Simulation summary

When U2Mn12P7 (#174) is calculated with r2SCAN meta-GGA, the density of states at the Fermi energy including spin-orbit interaction is 0.65 per eV per atom.

When CaPd2Pt (#166) is calculated with r2SCAN meta-GGA, the density of states at the Fermi energy including spin-orbit interaction is 0.70 per eV per atom.